Calculated properties

Crystal  Symmetry  System  Method  Result
SnNiSr  P4/nmm  -  r2SCAN  Re εr at 633 nm wavelength -1.3; optical dielectric constant (imaginary part, 633 nm) 12
In2LaLiBr6  P21/c  -  r2SCAN+rVV10  average Bader volume of Li 4.0 Å^3; average Bader volume of La 21.4 Å^3; average Bader volume of In 30.5 Å^3; average Bader volume of Br 38.5 Å^3
Sn2Ni2Ca  I4/mmm  119Sn Mössbauer effect  r2SCAN  Sn Mössbauer shift δ (w.r.t. CaSnO3 or SnO2) 1.81 mm/s; Sn Mössbauer ΔEQ -1.02 mm/s; zz component of the Sn electric-field-gradient tensor in its principal axis system 12.3 ×10²¹ V/m²; (Vxx − Vyy)/Vzz at the Sn site 0.00
PuS3  P21/m  -  r2SCAN+rVV10  energy above hull (E_hull) 7 meV/atom; cohesive energy of the solid 4.63 eV/atom; volumetric mass density 6.01 g/cm³
CoPbRb2F6  C2/m  -  r2SCAN+U  average volume per atom 17 Å3/atom
CoFeNaAs2  I-4m2  -  HSE06  calculated energy gap 0.0 eV
Ge3AsP2  C2/m  -  r2SCAN+rVV10  n(Ge 4s) per atom summed over filled states 1.3; VBM-referenced center of mass of the occupied Ge 4s partial DOS -9.69 eV; n(Ge 4p) per atom summed over filled states 2.5; n(As 4s) per atom summed over filled states 1.7; VBM-referenced center of mass of the occupied As 4s partial DOS -10.79 eV; n(As 4p) per atom summed over filled states 3.4
PrOs4As12  Im-3  -  r2SCAN  modulus of rigidity (G) 89.5 GPa; Young's modulus of elasticity 223 GPa; Poisson's coefficient ν 0.24; volumetric mass density 9.50 g/cm³; hydrostatic bulk modulus 145 GPa; universal anisotropic index 0.07
RbCaCO3F  P-6m2  -  r2SCAN  minimum carbon–oxygen bond distance d_min 1.28 angstrom; minimum calcium–fluorine bond distance d_min 2.29 angstrom; minimum rubidium–oxygen bond distance d_min 2.84 angstrom
CrPt9Ga2  P4/mmm  -  r2SCAN  net spin moment 0.2 μ_B/atom
CrMo14Nb  P4/mmm  -  r2SCAN  abs. cross section per particle volume (small sphere in water, 400–700 nm) 9.3 μm²/μm³; abs. cross section per particle volume (small sphere in water, 700–1350 nm) 4.2 μm²/μm³
IrAg2NaCl8  P2/m  193Ir Mössbauer effect  r2SCAN+rVV10  Ir Mössbauer shift δ (w.r.t. Ir metal) -1.28 mm/s
Cu3YSr2O6  P4/mmm  -  HSE06  calculated direct gap Eg^dir 3.33 eV
ZrHgCuI6  Cm  -  r2SCAN+rVV10  enthalpy of formation -0.6 eV/atom
ZnCo5  P-62m  -  r2SCAN  density of states at the Fermi level 0.61 per eV per atom
InAu2Ba3  P4/mmm  -  r2SCAN  reflectance dip wavelength 560 nm; dip reflectance 48 %